DFT results

[r²SCAN+rVV10] HfGe₂Te₅ (Cmcm): conduction-band density of states effective mass = 2.04 mₑ, minimum directional electron effective mass = 0.44 mₑ, maximum directional electron effective mass = 2.88 mₑ, energy of the next band above the CBM at the same k-point, relative to the CBM = 0.88 eV, hole DOS mass = 0.83 mₑ, minimum eigenvalue of the hole effective-mass tensor = 0.11 mₑ
[r²SCAN+rVV10] Li₄Sr₃CaAs₄ (P6₃mc): frequency of the lowest-lying optic mode at the zone centre = 17 1/cm, highest vibrational frequency = 443 1/cm
[r²SCAN+D4] Lu2(CN2)Cl4 (C2/m): total magnetic moment per atom = 0.00 μ_B/atom
[r²SCAN+U] LiFeO₂ (Fd3̄m): total magnetic moment per atom = 1.25 μ_B/atom
[r2SCAN] Y₂In₄O₉ (P3̄c1): enthalpy of formation = -2.48 eV atom⁻¹
[r2SCAN] Nb₄NiP (P4/mcc): signed spin polarisation of the current (majority +, minority −) = 0.0 %, lowest intraband plasma frequency over all polarization directions = 2.62 eV, free-carrier plasma frequency along the direction where it is highest = 3.51 eV, ρ0λ = 16.1 10⁻¹⁶ Ω m², ρλ along the best axis = 11.9 10⁻¹⁶ Ω m², resistivity–mean free path product along the least favorable axis = 19.6 10⁻¹⁶ Ω m²
[r2SCAN] K₂HgIn₆ (P3̄m1): theoretical density = 6.10 g/cc, E_coh = 2.03 eV atom⁻¹, total density of states (TDOS) at EF = 0.516 per eV per atom
[HSE06] tetragonal SrSnO₃: theoretical band gap = 3.48 eV [experiment: SrSnO3 (perovskite, Pnma): optical gap 4.06 eV]